First-principles data

1. GeS2Sr2Te2 (No. 11), holes: r2SCAN+SOC (remark: The undoped crystal's own electrons and holes change the coefficient by 10 μV/K or more up to 10¹⁸ per cm³ at 600 K and up to 10¹⁹ at 900 K, and the second set's often at heavier doping and lower temperature too. Those values hang on the gap, and on giving electrons and holes the same relaxation time. r2SCAN usually makes a gap too narrow. HSE06 gives these bands a gap of 0.99 eV) 900 K Seebeck coefficient when doped to 1e+18 carriers per cubic centimeter 7 μV K⁻¹
2. Cr2Hf4In5 (No. 10): r2SCAN+SOC orbital magnetic moment of chromium with spins along [1 0 0.20] -0.077 μ_B, orbital magnetic moment of chromium with spins along [−0.21 0 1] -0.066 μ_B
3. CrSi2-type tantalum digermanide: DFT (r2SCAN) Ta RMS displacement per axis at 0 K 0.028 Å, Ge RMS displacement per axis at 0 K 0.038 Å
4. CrGeMnRh (No. 216): DFT (r2SCAN) bulk/shear modulus ratio 3.34
5. Co2CuIrSc4 (No. 166): DFT (r2SCAN) abs(C_Q) for Ir 46.6 MHz, highest-frequency Ir NQR line 26.2 MHz
6. ordered Mg0.25Cd0.25Zn0.5S (No. 121): DFT (r2SCAN) hole polaron effective mass 1.4 m₀
7. K2EuCuCl6 (P-1): r2SCAN+U+rVV10 average Bader volume of K 22.5 Å3, average Bader volume of Eu 17.7 Å3, average Bader volume of Cu 11.5 Å3, average Bader volume of Cl 31.5 Å3
8. Ca3WO6 (P21/c), W on Ca's site, site 2a at 0 0 0, in the growth that favours it most: r2SCAN with HSE06 band edges E_f(q = +4, E_F = E_VBM) -12.51 eV, E_f(q = +3, E_F = E_VBM) -9.13 eV, E_f(q = +2, E_F = E_VBM) -5.48 eV, E_f(q = +1, E_F = E_VBM) -1.75 eV, E_f(q = 0, E_F = E_VBM) 2.52 eV, E_f(q = -1, E_F = E_VBM) 6.91 eV